First-principles data

sulvanite-type Cu3TaS4 in P-43m | strained cells' levels (r²SCAN, without spin-orbit coupling) | hole deformation potential: 0.5 eV
Ba3TaP3O in Pnma | strained cells' levels (r²SCAN, without spin-orbit coupling) | hole deformation potential: 2.5 eV
Rb2Mg2S3 in C2/m | strained cells' levels (r²SCAN, without spin-orbit coupling) | hole deformation potential: 2.4 eV
Al2S3 in R-3c | strained cells' levels (r²SCAN, without spin-orbit coupling) | hole deformation potential: 1.8 eV